First-principles data

* LaAlO3 perovskite, coherently strained (110) film, biaxial ε∥ = 0%, R-3c symmetry: r2SCAN+rVV10 (remark: not checked against measurements; its symmetry isn't settled) mean bond distance around La 2.649 angstrom, minimum bond length around La 2.525 angstrom, La-site ECoN 11.4, maximum deviation of lanthanum from its ideal crystallographic position 0.00 angstrom, mean bond distance around Al 1.896 angstrom, minimum bond length around Al 1.896 angstrom
* LaScO3 perovskite, orthorhombic Pnma film, (110) epitaxy, isotropic in-plane strain +2%: r2SCAN+rVV10 (remark: not checked against measurements) mean bond distance around La 2.524 angstrom, minimum bond length around La 2.381 angstrom, La-site ECoN 6.5, maximum deviation of lanthanum from its ideal crystallographic position 0.28 angstrom, mean bond distance around Sc 2.112 angstrom, minimum bond length around Sc 2.091 angstrom
* (La, Cl) co-doped anatase TiO2 (1 La_Ti + 1 Cl_O in 8 f.u.), lowest-energy configuration found, relaxed to zero stress, space group Cm: r2SCAN+rVV10 (remark: not checked against measurements; the anatase cell is partly reconstructed) mean bond distance around La 2.406 angstrom, La-site ECoN 5.4, mean bond distance around Ti 1.903 angstrom, Ti-site ECoN 4.8
* La-substituted BaTiO3 perovskite (2 La replacing Ba, 1 Ba vacancy, 8-f.u. cell), lowest-energy configuration found, relaxed to zero stress, space group Cm: r2SCAN+rVV10 (remark: not checked against measurements) mean bond distance around La 2.698 angstrom, minimum bond length around La 2.570 angstrom, La-site ECoN 11.7, maximum deviation of lanthanum from its ideal crystallographic position 0.11 angstrom, mean bond distance around Ba 2.805 angstrom, minimum bond length around Ba 2.717 angstrom
* 4H-type LaGaO3, stress-free, space group Cc: r2SCAN+rVV10 (remark: not checked against measurements; the 4H hexagonal cell's phonons weren't tested) mean bond distance around La 2.581 angstrom, La-site ECoN 7.7, mean bond distance around Ga 1.971 angstrom, Ga-site ECoN 5.9
* LaLuO3 perovskite, coherently strained (001) film, biaxial ε∥ = +3%, P21/m symmetry: r2SCAN+rVV10 (remark: not checked against measurements) mean bond distance around La 2.494 angstrom, minimum bond length around La 2.383 angstrom, La-site ECoN 5.6, maximum deviation of lanthanum from its ideal crystallographic position 0.30 angstrom, mean bond distance around Lu 2.213 angstrom, minimum bond length around Lu 2.150 angstrom
* Ruddlesden-Popper Sr2TiO4 with 1 La for Sr and 1 Na for Sr in 4 formula units, lowest arrangement found, stress-free, space group Cm: r2SCAN+rVV10 (remark: not checked against measurements) mean bond distance around La 2.589 angstrom, minimum bond length around La 2.363 angstrom, La-site ECoN 8.2, maximum deviation of lanthanum from its ideal crystallographic position 0.06 angstrom, mean bond distance around Na 2.667 angstrom, minimum bond length around Na 2.448 angstrom
* perovskite SrTiO3 with 2 La for Sr and 2 Ga for Ti in 8 formula units, one quasi-random cell, stress-free, space group Amm2: r2SCAN+rVV10 (remark: not checked against measurements; its symmetry isn't settled) mean bond distance around La 2.656 angstrom, minimum bond length around La 2.465 angstrom, La-site ECoN 10.7, maximum deviation of lanthanum from its ideal crystallographic position 0.12 angstrom, mean bond distance around Sr 2.726 angstrom, minimum bond length around Sr 2.550 angstrom